When SnMg₂SiAs₄ (#82) is calculated with r2SCAN+rVV10, the rms displacement along one axis at 298 K (Mg) is 0.118 Å, the rms displacement along one axis at 298 K (Sn) is 0.100 Å, the rms displacement along one axis at 298 K (Si) is 0.094 Å and the rms displacement along one axis at 298 K (As) is 0.101 Å.

We ran DFT-r2SCAN on BeNaSb (#194) and found that its rms displacement along one axis at 298 K (Na) is 0.155 Å, its rms displacement along one axis at 298 K (Be) is 0.114 Å and its rms displacement along one axis at 298 K (Sb) is 0.105 Å.

When FeBiLaCaO₆ (#7) is calculated with r2SCAN+U, the rms displacement along one axis at 298 K (Ca) is 0.094 Å, the rms displacement along one axis at 298 K (La) is 0.081 Å, the rms displacement along one axis at 298 K (Bi) is 0.067 Å, the rms displacement along one axis at 298 K (Fe) is 0.068 Å and the rms displacement along one axis at 298 K (O) is 0.096 Å.

We ran DFT-r2SCAN on BiGeF₇ (#4) and found that its rms displacement along one axis at 298 K (Bi) is 0.083 Å, its rms displacement along one axis at 298 K (Ge) is 0.079 Å and its rms displacement along one axis at 298 K (F) is 0.128 Å.